Calculated properties

Compound; Space group; Case; experiment; Theory; Remark; Electron effective mass m* [m_e]
Cd5Be3S7Te; Cm; -3% uniaxial strain along [010], other dimensions held; -; GGA-PBEsol; -; 0.20
C7BrF4N; Pna2_1; 3 GPa; -; r2SCAN+D3(BJ); -; 2.80
CuAu-ordered Ga2PAs; -; -; -; GGA-PBEsol; -; 0.07
C8H4Cl2N2; C2/c; 2 GPa; -; HSE06+D3(BJ); -; 2.67
Mg2Hg2S3Se; R3m; -; -; SCAN+rVV10; -; 0.10
Mg2Pd2TeSeO12; C2; -; -; GGA-PBEsol; -; 1.72
Zn7S2Te5; R3m; -; -; r2SCAN meta-GGA; -; 0.17
Na2TlAsO4; I-42m; on the lattice of Na2TlPO4; -; MS1; -; 0.71
C8H9NSe; P-1; ε_biax = +1.5% in the (001) plane; -; rVV10; -; 1.31
In2GaAl2Sb5; I-4m2; -; -; mBEEF; -; 0.04
GeSi2O6; C222; +0.8% biaxial strain in the (001) plane; -; GGA-PBEsol; -; 0.54
C4H6N4O3Se2; P-1; ε_biax = -1.6% in the (100) plane; -; rVV10; -; 3.03
C3H9ClPb; P2_1/m; 4 GPa; -; HISS+SOC; -; 0.75
AgInGeS4; I-4; -; -; r2SCAN meta-GGA; -; 0.26
SrBa2Te3; P-3m1; same cell size and shape as SrPb2Te3; -; LDA (VWN); -; 0.31
CsIBr6; R-3; -; -; GGA-PBEsol; doubtful; 0.70
wurtzite ZnTe; P63mc; -2% uniaxial strain along [11-20]; unstrained ZnTe (F-43m): electron mass 0.12 m_e (average weighted mass); HSE06 hybrid DFT; -; 0.12
In2O6BrCl; R3m; -; -; BLYP; -; 0.75
CuZnHgBSe4; I-4; -; -; GGA-PBEsol; doubtful: the gap is so narrow that the bands may be inverted; 0.05
RbTlZn2Sb2; P-3m1; -; -; GGA-PBEsol; doubtful: the gap is so narrow that the bands may be inverted; 0.04
AlGaN2; P3m1; uniaxial [0001] strain of -2.4%; -; GGA-PBEsol; -; 0.24
LiBaYICl5; P1; same cell size and shape as LiBaBiICl5; -; DFT-LDA; -; 1.91
Pb2ZrO6; P-3m1; -; -; GGA-PBEsol; doubtful: the gap is so narrow that the bands may be inverted; 0.18
Sn2GeSi5; Cmm2; -; -; r2SCAN meta-GGA; -; 0.32
CAuClSe; Cmcm; -; -; r2SCAN+D3(BJ); -; 0.82
cubic perovskite SrSnO3; -; ε_biax = +3% in the (111) plane; -; GGA-PBEsol; -; 0.17
NaSbTe2; P1; P1 order with 58% unlike pairs; -; r2SCAN meta-GGA; doubtful; 0.30
BaSrCl4; P4/mmm; ε_biax = +2.4% in the (110) plane; -; GGA-PBEsol; -; 0.49
C11H13ClN2O; P-1; uniaxial [100] strain of +1%; -; r2SCAN+D3(BJ); doubtful; 5.12
C3H2F6O4S2; P2_1; -; -; r2SCAN+D3(BJ); doubtful; 3.28
Lu3In3Se2S4; P1; -; -; GGA-PBEsol; doubtful; 0.33
AlBiSiS; P3m1; -; -; mBEEF; -; 0.23